Simulation summary

ordered MgSe0.75S0.25 [R3m, no. 160] / r²SCAN / computed band-gap energy: 3.35 eV